Calculated properties

Calculations on La6CoSn2 (P-62m, #189) (+0.75% biaxial strain in the (0001) plane) with AM05 yield a calculated energy band gap of 0.00 eV. Calculations on CuGeF4 (C2/c) (at 3 GPa) with PBEsol+DMFT yield a calculated energy band gap of 4.34 eV.